Calculated properties

Formula  Space group  Theory  Bulk modulus [GPa]
HfMg2B6  R-3m  PBEsol  188
γ''-NbNi3  I4/mmm, no. 139  PBEsol  233